Computed values

According to transition-state theory on r²SCAN+rVV10, the reaction [C4H7O]* + Ru(chd)(CO)3 → [C4H7O]Ru(chd)(CO)2* + CO (Ru(chd)(CO)3 = tricarbonyl(1,3-cyclohexadiene)ruthenium) at a full inhibitor layer of butanal (bound by butanal → C4H7O* + ½ H2; 5.6 per nm²), less one molecule per cell, on pristine TiN(100) (1.78 nm² supercell, gas pressure 10 Pa) (remark: not checked against measurements; its electronic state is in doubt; with estimated vibrations) has a base-10 logarithm of the per-site net rate in s⁻¹ at 150 °C, assuming no competing reactions of -25.4, a base-10 logarithm of the per-site net rate in s⁻¹ at 250 °C, assuming no competing reactions of -21.1 and a base-10 logarithm of the per-site net rate in s⁻¹ at 350 °C, assuming no competing reactions of -18.2.
According to transition-state theory on rev-vdW-DF2//r²SCAN+rVV10, the reaction [C6H17N2Si]* + Hf(OtBu)4 → OtBu* + [C6H17N2Si]Hf(OtBu)3* (Hf(OtBu)4 = tetrakis(tert-butoxo)hafnium) at a full inhibitor layer of bis(dimethylamino)dimethylsilane (bound by SiMe2(NMe2)2 → SiC6H17N2* + ½ H2; 1.9 per nm²) on bare (0001) face of ruthenium (1.57 nm² supercell, gas pressure 10 Pa) (remark: not checked against measurements; a structure isn't fully relaxed; from a constrained structure, not a true saddle; the final products' energy is unknown; with estimated vibrations) has a base-10 logarithm of the per-site net rate in s⁻¹ at 150 °C, assuming no competing reactions of -48.6, a base-10 logarithm of the per-site net rate in s⁻¹ at 250 °C, assuming no competing reactions of -40.3 and a base-10 logarithm of the per-site net rate in s⁻¹ at 350 °C, assuming no competing reactions of -34.7.
At the transition-state theory on r²SCAN+rVV10 level, the reaction Hf(NMe2)4 → C8H23HfN4* + H* (by C-H scission; Hf(NMe2)4 = tetrakis(dimethylamido)hafnium) at a full inhibitor layer of butanethiol (bound by BuSH → C4H9S* + ½ H2; 6.1 per nm²) on bare (111) face of copper (1.48 nm² supercell, gas pressure 10 Pa) (remark: not checked against measurements; a surface atom is drawn up, over an unknown barrier; from a constrained structure, not a true saddle; the final products' energy is unknown; with estimated vibrations) shows a base-10 logarithm of the per-site net rate in s⁻¹ at 150 °C, assuming no competing reactions of -47.0, a base-10 logarithm of the per-site net rate in s⁻¹ at 250 °C, assuming no competing reactions of -39.0 and a base-10 logarithm of the per-site net rate in s⁻¹ at 350 °C, assuming no competing reactions of -33.6.
According to transition-state theory on rev-vdW-DF2//r²SCAN+rVV10, the reaction O-H* + Ru(acac)2(CO)2 → O-Ru(acac)(CO)2* + Hacac (Ru(acac)2(CO)2 = bis(acetylacetonato)dicarbonylruthenium) at a full inhibitor layer of bis(dimethylamino)dimethylsilane (bound by SiMe2(NMe2)2 + H* → SiC4H12N* + C2H7N; 2.1 per nm²), less one molecule per cell, on a-SiO2 slab with 4.1 surface OH per nm² (1.45 nm² supercell, gas pressure 10 Pa) (remark: not checked against measurements; one patch of a glass that a learned potential made; the reference layer relaxed to a lower form; the slab has a lower form; with estimated vibrations) has a base-10 logarithm of the per-site net rate in s⁻¹ at 150 °C, assuming no competing reactions of -14.8, a base-10 logarithm of the per-site net rate in s⁻¹ at 250 °C, assuming no competing reactions of -12.6 and a base-10 logarithm of the per-site net rate in s⁻¹ at 350 °C, assuming no competing reactions of -11.0.
At the transition-state theory on optB88-vdW//r²SCAN+rVV10 level, the reaction Mo(CO)6 → Mo(CO)5* + CO at a full inhibitor layer of trichloro(propyl)silane (bound by Si(nPr)Cl3 + H* → SiC3H7Cl2* + HCl; 2.7 per nm²) on a-Al2O3 slab with 7.2 surface OH per nm² (1.11 nm² supercell, gas pressure 10 Pa) (remark: not checked against measurements; a higher saddle may lie on the way; one patch of a glass that a learned potential made; the slab has a lower form; with estimated vibrations) shows a base-10 logarithm of the per-site net rate in s⁻¹ at 150 °C, assuming no competing reactions of -31.3, a base-10 logarithm of the per-site net rate in s⁻¹ at 250 °C, assuming no competing reactions of -25.4 and a base-10 logarithm of the per-site net rate in s⁻¹ at 350 °C, assuming no competing reactions of -21.4.
According to transition-state theory on rev-vdW-DF2//r²SCAN+rVV10, the reaction Ru(tmm)(CO)3 → Ru(tmm)(CO)2* + CO (Ru(tmm)(CO)3 = tricarbonyl(trimethylenemethane)ruthenium) at a full inhibitor layer of acetic acid (bound by AcOH + OH* → C2H3O2* + H2O; 3.4 per nm²) on amorphous WO3 with 4.1 OH per nm² (a model of tungsten's native oxide) (1.46 nm² cell, gas at 10 Pa) (remark: not checked against measurements; from a constrained structure, not a true saddle; one patch of a glass that a learned potential made; with estimated vibrations) has a base-10 logarithm of the per-site net rate in s⁻¹ at 150 °C, assuming no competing reactions of -13.6, a base-10 logarithm of the per-site net rate in s⁻¹ at 250 °C, assuming no competing reactions of -11.1 and a base-10 logarithm of the per-site net rate in s⁻¹ at 350 °C, assuming no competing reactions of -9.4.
At the transition-state theory on rev-vdW-DF2//r²SCAN+rVV10 level, the reaction Mo(cht)(CO)3 → Mo(cht)(CO)2* + CO (Mo(cht)(CO)3 = tricarbonyl(cycloheptatriene)molybdenum) on AlN(0001) with a mixed 3:1 NH2:NH3 termination, one group on every top Al atom (1.00 nm² supercell, gas pressure 10 Pa) (remark: this method missed its lab check on sticking probabilities; the polar slab has an unscreened field) shows a base-10 logarithm of the per-site net rate in s⁻¹ at 150 °C, assuming no competing reactions of -15.9, a base-10 logarithm of the per-site net rate in s⁻¹ at 250 °C, assuming no competing reactions of -13.0, a base-10 logarithm of the per-site net rate in s⁻¹ at 350 °C, assuming no competing reactions of -11.1 and a base-10 logarithm of the per-site net rate in s⁻¹ at 450 °C, assuming no competing reactions of -9.7.
At the transition-state theory on optB88-vdW//r²SCAN+rVV10 level, the reaction HfCl4 → HfCl3* + Cl* at a full inhibitor layer of methanesulfonic acid (bound by MeSO3H → CH3SO3* + ½ H2; 6.1 per nm²) on bare (110) face of tungsten (1.48 nm² supercell, gas pressure 10 Pa) (remark: not checked against measurements; a product has no bond to the surface, and might desorb; an inhibitor lifts off the surface, over an unknown barrier; from a constrained structure, not a true saddle; includes a rearrangement of the surface; the inhibitors move aside, over an unknown barrier; the product can fall back, so it assumes a further step that takes 1 s; with estimated vibrations) shows a base-10 logarithm of the per-site net rate in s⁻¹ at 150 °C, assuming no competing reactions of 0.7, a base-10 logarithm of the per-site net rate in s⁻¹ at 250 °C, assuming no competing reactions of -2.1 and a base-10 logarithm of the per-site net rate in s⁻¹ at 350 °C, assuming no competing reactions of -4.0.
At the transition-state theory on r²SCAN+rVV10 level, the reaction N-H* + HfCp(NMe2)3 → N-Hf(C5H5)(NMe2)2* + HNMe2 (HfCp(NMe2)3 = (cyclopentadienyl)tris(dimethylamido)hafnium) at a full inhibitor layer of butanoic acid (bound by nPrCOOH + NH2* → C4H7O2* + NH3; 4.3 per nm²) on amorphous Si3N4 with 4.3×10¹⁴ cm⁻² NH2 and 4.3×10¹⁴ cm⁻² NH (1.16 nm² supercell, gas pressure 10 Pa) (remark: not checked against measurements; from a constrained structure, not a true saddle; its edge-sharing tetrahedra may be unusually reactive; one patch of a glass that a learned potential made; the final products' energy is unknown; the slab has a lower form; with estimated vibrations) shows a base-10 logarithm of the per-site net rate in s⁻¹ at 150 °C, assuming no competing reactions of -59.9, a base-10 logarithm of the per-site net rate in s⁻¹ at 250 °C, assuming no competing reactions of -49.3 and a base-10 logarithm of the per-site net rate in s⁻¹ at 350 °C, assuming no competing reactions of -42.0.
According to transition-state theory on ωB97M-V//r²SCAN+rVV10, the reaction OH* + AcOH → OAc* + H2O (AcOH = acetic acid) on model native oxide of Mo: a-MoO3, 4.1 OH nm⁻² (1.46 nm² supercell, gas pressure 10 Pa) (remark: r2SCAN+rVV10 missed its lab check on sticking probabilities; a lower path may exist; one patch of a glass that a learned potential made) has a base-10 logarithm of the per-site net rate in s⁻¹ at 150 °C, assuming no competing reactions of 3.1, a base-10 logarithm of the per-site net rate in s⁻¹ at 250 °C, assuming no competing reactions of 2.4, a base-10 logarithm of the per-site net rate in s⁻¹ at 350 °C, assuming no competing reactions of 1.9 and a base-10 logarithm of the per-site net rate in s⁻¹ at 450 °C, assuming no competing reactions of 1.5.
At the transition-state theory on optB88-vdW//r²SCAN+rVV10 level, the reaction O-[C3H9Si]* + Hf(MeCp)2Me2 → O-Hf(MeCp)2Me* + [C3H9Si]Me (Hf(MeCp)2Me2 = dimethylbis(methylcyclopentadienyl)hafnium) at a full inhibitor layer of (dimethylamino)trimethylsilane (bound by SiMe3(NMe2) + H* → SiC3H9* + C2H7N; 2.5 per nm²), less one molecule per cell, on a-HfO2 slab with 6.7 surface OH per nm² (1.19 nm² supercell, gas pressure 10 Pa) (remark: not checked against measurements; a higher saddle may lie on the way; an unconfirmed saddle; one patch of a glass that a learned potential made; with estimated vibrations) shows a base-10 logarithm of the per-site net rate in s⁻¹ at 150 °C, assuming no competing reactions of -30.1, a base-10 logarithm of the per-site net rate in s⁻¹ at 250 °C, assuming no competing reactions of -24.6 and a base-10 logarithm of the per-site net rate in s⁻¹ at 350 °C, assuming no competing reactions of -21.1.
At the transition-state theory on ωB97M-V//r²SCAN+rVV10 level, the reaction SiHCl3 → SiHCl2* + Cl* (opening one of the surface's Si-Ge bonds) on Si0.5Ge0.5(100)-(2×1), with one Cl on each dimer atom (1.22 nm² cell, gas at 10 Pa) (remark: r2SCAN+rVV10 missed its lab check on sticking probabilities; a lower path may exist; one random arrangement of the alloy; the product can fall back, so it assumes a further step that takes 1 s; with estimated vibrations) shows a base-10 logarithm of the per-site net rate in s⁻¹ at 150 °C, assuming no competing reactions of -29.6, a base-10 logarithm of the per-site net rate in s⁻¹ at 250 °C, assuming no competing reactions of -24.6, a base-10 logarithm of the per-site net rate in s⁻¹ at 350 °C, assuming no competing reactions of -22.6 and a base-10 logarithm of the per-site net rate in s⁻¹ at 450 °C, assuming no competing reactions of -21.3.
According to transition-state theory on rev-vdW-DF2//r²SCAN+rVV10, the reaction O-H* + HfCpCl3 → O-Hf(C5H5)Cl2* + HCl (HfCpCl3 = trichloro(cyclopentadienyl)hafnium) on native copper oxide modeled as Cu2O(100) with 5.6 bridging OH nm⁻² (1.43 nm² supercell, gas pressure 10 Pa) (remark: this method missed its lab check on sticking probabilities; includes a rearrangement of the surface) has a base-10 logarithm of the per-site net rate in s⁻¹ at 150 °C, assuming no competing reactions of 3.0, a base-10 logarithm of the per-site net rate in s⁻¹ at 250 °C, assuming no competing reactions of 2.1, a base-10 logarithm of the per-site net rate in s⁻¹ at 350 °C, assuming no competing reactions of 1.4 and a base-10 logarithm of the per-site net rate in s⁻¹ at 450 °C, assuming no competing reactions of 1.0.
At the transition-state theory on optB88-vdW//r²SCAN+rVV10 level, the reaction [C6H6N]* + HfCl4 → Cl* + [C6H6N]HfCl3 at a full inhibitor layer of aniline (bound by aniline → C6H6N* + H*; 4.5 per nm²) on bare (001) face of TiSi2 in the C54 structure (Strukturbericht notation) (1.57 nm² supercell, gas pressure 10 Pa) (remark: not checked against measurements; from a constrained structure, not a true saddle; the slab has a lower form; with estimated vibrations) shows a base-10 logarithm of the per-site net rate in s⁻¹ at 150 °C, assuming no competing reactions of -15.9, a base-10 logarithm of the per-site net rate in s⁻¹ at 250 °C, assuming no competing reactions of -13.0 and a base-10 logarithm of the per-site net rate in s⁻¹ at 350 °C, assuming no competing reactions of -11.0.
At the transition-state theory on r²SCAN+rVV10 level, the reaction [C6H15O3Si]* + MoO2Cl2 → Cl* + [C6H15O3Si]MoO2Cl* at a full inhibitor layer of trimethoxy(propyl)silane (bound by Si(nPr)(OMe)3 → SiC6H15O3* + ½ H2; 1.8 per nm²) on bare (111) face of platinum (1.67 nm² supercell, gas pressure 10 Pa) (remark: not checked against measurements; from a constrained structure, not a true saddle; the product can fall back, so it assumes a further step that takes 1 s; the top may be a constrained point on the way into the layer; with estimated vibrations) shows a base-10 logarithm of the per-site net rate in s⁻¹ at 250 °C, assuming no competing reactions of -2.4, a base-10 logarithm of the per-site net rate in s⁻¹ at 400 °C, assuming no competing reactions of -4.8 and a base-10 logarithm of the per-site net rate in s⁻¹ at 550 °C, assuming no competing reactions of -6.2.
According to transition-state theory on optB88-vdW//r²SCAN+rVV10, the reaction Si2H6 → SiH3* + SiH3* on bare Si(100) slab with buckled Si–Si dimers in p(2×2) periodicity (1.18 nm² supercell, gas pressure 10 Pa) (remark: r2SCAN+rVV10 missed its lab check on sticking probabilities; a lower path may exist; an approximate top, which may be no true saddle) has a base-10 logarithm of the per-site net rate in s⁻¹ at 150 °C, assuming no competing reactions of -0.1, a base-10 logarithm of the per-site net rate in s⁻¹ at 250 °C, assuming no competing reactions of 0.1, a base-10 logarithm of the per-site net rate in s⁻¹ at 350 °C, assuming no competing reactions of 0.3 and a base-10 logarithm of the per-site net rate in s⁻¹ at 450 °C, assuming no competing reactions of 0.5.
According to transition-state theory on optB88-vdW//r²SCAN+rVV10, the reaction [C6H5N]H* + Hf(NMe2)4 → [C6H5N]Hf(NMe2)3* + HNMe2 (Hf(NMe2)4 = tetrakis(dimethylamido)hafnium) at a full inhibitor layer of aniline (bound by aniline → C6H6N* + ½ H2; 2.0 per nm²) on bare Co(0001) (1.47 nm² cell, gas at 10 Pa) (remark: not checked against measurements; an unconfirmed saddle; the separated products may be too high; with estimated vibrations) has a base-10 logarithm of the per-site net rate in s⁻¹ at 150 °C, assuming no competing reactions of -1.2, a base-10 logarithm of the per-site net rate in s⁻¹ at 250 °C, assuming no competing reactions of -2.0 and a base-10 logarithm of the per-site net rate in s⁻¹ at 350 °C, assuming no competing reactions of -2.5.
At the transition-state theory on HSE06-D3(BJ)//r²SCAN+rVV10 level, the reaction O-H* + HfCp2Cl2 → O-Hf(C5H5)2Cl* + HCl (HfCp2Cl2 = dichlorobis(cyclopentadienyl)hafnium) on a-TiO2 slab with 4.1 surface OH per nm² (1.46 nm² supercell, gas pressure 10 Pa) (remark: r2SCAN+rVV10 missed its lab check on sticking probabilities; a lower path may exist; one patch of a glass that a learned potential made; the saddle covers only part of the step) shows a base-10 logarithm of the per-site net rate in s⁻¹ at 150 °C, assuming no competing reactions of 3.8, a base-10 logarithm of the per-site net rate in s⁻¹ at 250 °C, assuming no competing reactions of 4.0, a base-10 logarithm of the per-site net rate in s⁻¹ at 350 °C, assuming no competing reactions of 3.8 and a base-10 logarithm of the per-site net rate in s⁻¹ at 450 °C, assuming no competing reactions of 3.3.
According to transition-state theory on rev-vdW-DF2//r²SCAN+rVV10, the reaction Mo(NtBu)2(NMe2)2 → Mo(NtBu)(NMe2)2* + NtBu* (Mo(NtBu)2(NMe2)2 = bis(tert-butylimido)bis(dimethylamido)molybdenum) at a full inhibitor layer of butanethiol (bound by BuSH → C4H9S* + ½ H2; 5.9 per nm²), less one molecule per cell, on bare Mo(110) (1.54 nm² cell, gas at 10 Pa) (remark: not checked against measurements; a surface atom is drawn up, over an unknown barrier; from a constrained structure, not a true saddle; its electronic state is in doubt; the final products' energy is unknown; with estimated vibrations) has a base-10 logarithm of the per-site net rate in s⁻¹ at 150 °C, assuming no competing reactions of -78.9, a base-10 logarithm of the per-site net rate in s⁻¹ at 250 °C, assuming no competing reactions of -65.1 and a base-10 logarithm of the per-site net rate in s⁻¹ at 350 °C, assuming no competing reactions of -55.6.
At the transition-state theory on optB88-vdW//r²SCAN+rVV10 level, the reaction Ru(tmm)(CO)3 → Ru(tmm)(CO)2* + CO* (Ru(tmm)(CO)3 = tricarbonyl(trimethylenemethane)ruthenium) on bare (111) face of iridium (1.02 nm² supercell, gas pressure 10 Pa) (remark: r2SCAN+rVV10 missed its lab check on sticking probabilities; the adsorbed molecule has a nearly broken bond) shows a base-10 logarithm of the per-site net rate in s⁻¹ at 150 °C, assuming no competing reactions of 4.2, a base-10 logarithm of the per-site net rate in s⁻¹ at 250 °C, assuming no competing reactions of 4.2, a base-10 logarithm of the per-site net rate in s⁻¹ at 350 °C, assuming no competing reactions of 4.1 and a base-10 logarithm of the per-site net rate in s⁻¹ at 450 °C, assuming no competing reactions of 3.8.
According to transition-state theory on ωB97M-V//r²SCAN+rVV10, the reaction O-H* + Ru(EtCp)(dmpd) → O-Ru(dmpd)* + EtCpH (Ru(EtCp)(dmpd) = (2,4-dimethylpentadienyl)(ethylcyclopentadienyl)ruthenium) on a-Ta2O5 slab with 4.7 surface OH per nm² (1.27 nm² supercell, gas pressure 10 Pa) (remark: r2SCAN+rVV10 missed its lab check on sticking probabilities; one patch of a glass that a learned potential made; the product can fall back, so it assumes a further step that takes 1 s; the saddle may be that of another motion; the slab has a lower form; with estimated vibrations) has a base-10 logarithm of the per-site net rate in s⁻¹ at 150 °C, assuming no competing reactions of -10.2, a base-10 logarithm of the per-site net rate in s⁻¹ at 250 °C, assuming no competing reactions of -8.9, a base-10 logarithm of the per-site net rate in s⁻¹ at 350 °C, assuming no competing reactions of -9.6 and a base-10 logarithm of the per-site net rate in s⁻¹ at 450 °C, assuming no competing reactions of -9.4.